Calculated properties

non-crystalline ZnO–SnO2–Al2O3 (63.2 mol% ZnO, 33.2 mol% SnO2, 3.6 mol% Al2O3) / r²SCAN with HSE06's shift (remark: a learned potential made the glass) / n (λ = 633 nm) 2.029
non-crystalline In2O3–Ga2O3–Al2O3–ZnO (55.6 mol% In2O3, 22.2 mol% Ga2O3, 7.4 mol% Al2O3, 14.8 mol% ZnO) / r²SCAN with HSE06's shift (remark: a learned potential made the glass) / n (λ = 633 nm) 2.047
non-crystalline In2O3–MgO–SiO2 (38.9 mol% In2O3, 33.3 mol% MgO, 27.8 mol% SiO2) / r²SCAN with HSE06's shift (remark: a learned potential made the glass) / n (λ = 633 nm) 1.909
non-crystalline In2O3–Ga2O3–SnO2–SiO2 (24.8 mol% In2O3, 21.2 mol% Ga2O3, 39.4 mol% SnO2, 14.6 mol% SiO2) / r²SCAN with HSE06's shift (remark: a learned potential made the glass) / n (λ = 633 nm) 1.983
amorphous Zn62Ga26In12 oxide / r²SCAN with HSE06's shift (remark: a learned potential made the glass) / n (λ = 633 nm) 2.024
non-crystalline In2O3–SiO2 (56.2 mol% In2O3, 43.8 mol% SiO2) / r²SCAN with HSE06's shift (remark: a learned potential made the glass) / n (λ = 633 nm) 1.927
non-crystalline N54Si46 (density 2.994 g/cm³) / r²SCAN with HSE06's shift (remark: a learned potential made the glass; this method failed a lab check: refractive index) / n (λ = 633 nm) 2.318
non-crystalline In2O3–Ga2O3–MgO (49.2 mol% In2O3, 20.3 mol% Ga2O3, 30.5 mol% MgO) / r²SCAN with HSE06's shift (remark: a learned potential made the glass) / n (λ = 633 nm) 2.024
non-crystalline Ga2O3–ZnO–In2O3–SnO2 (36.9 mol% Ga2O3, 35.4 mol% ZnO, 16.9 mol% In2O3, 10.8 mol% SnO2) / r²SCAN with HSE06's shift (remark: a learned potential made the glass) / n (λ = 633 nm) 1.979
amorphous Ga34In33Zn33 oxide / r²SCAN with HSE06's shift (remark: a learned potential made the glass) / n (λ = 633 nm) 2.030
amorphous Ga69Zr19In12 oxide / r²SCAN with HSE06's shift (remark: a learned potential made the glass) / n (λ = 633 nm) 1.979
non-crystalline Al2O3–SiO2–La2O3 (45.4 mol% Al2O3, 46.2 mol% SiO2, 8.5 mol% La2O3) / r²SCAN with HSE06's shift (remark: a learned potential made the glass) / n (λ = 633 nm) 1.670
non-crystalline C14N25Si61 (density 2.700 g/cm³) / r²SCAN with HSE06's shift (remark: a learned potential made the glass; this method failed a lab check: refractive index) / n (λ = 633 nm) 3.161
non-crystalline In2O3–HfO2–ZrO2 (33.3 mol% In2O3, 34.7 mol% HfO2, 32 mol% ZrO2) / r²SCAN with HSE06's shift (remark: a learned potential made the glass) / n (λ = 633 nm) 2.108
non-crystalline In2O3-ZnO (41.8 mol% In2O3, balance ZnO) / r²SCAN with HSE06's shift (remark: a learned potential made the glass) / n (λ = 633 nm) 2.173
non-crystalline In2O3–ZnO–Ga2O3–SnO2 (25 mol% In2O3, 38.9 mol% ZnO, 13.9 mol% Ga2O3, 22.2 mol% SnO2) / r²SCAN with HSE06's shift (remark: a learned potential made the glass) / n (λ = 633 nm) 2.065
non-crystalline In2O3-MgO (molar ratio 81.8:18.2) / r²SCAN with HSE06's shift (remark: a learned potential made the glass) / n (λ = 633 nm) 2.108
amorphous Sn70Si30 oxide / r²SCAN with HSE06's shift (remark: a learned potential made the glass) / n (λ = 633 nm) 1.906
amorphous C37Si27N23H13 at 2.996 g/cm³ / r²SCAN with HSE06's shift (remark: a learned potential made the glass; this method failed a lab check: refractive index) / n (λ = 633 nm) 2.474
non-crystalline Si0.85La0.15O0.59N0.89 / r²SCAN with HSE06's shift (remark: a learned potential made the glass) / n (λ = 633 nm) 1.917
amorphous In78Al12Sn10 oxide / r²SCAN with HSE06's shift (remark: a learned potential made the glass) / n (λ = 633 nm) 2.074
non-crystalline B23H27N19Si31 (density 2.124 g/cm³) / r²SCAN with HSE06's shift (remark: a learned potential made the glass; this method failed a lab check: refractive index) / n (λ = 633 nm) 2.817
amorphous Si40C36H24 at 2.502 g/cm³ / r²SCAN with HSE06's shift (remark: a learned potential made the glass; this method failed a lab check: refractive index) / n (λ = 633 nm) 2.536
amorphous Zn55In24Ga21 oxide / r²SCAN with HSE06's shift (remark: a learned potential made the glass) / n (λ = 633 nm) 2.044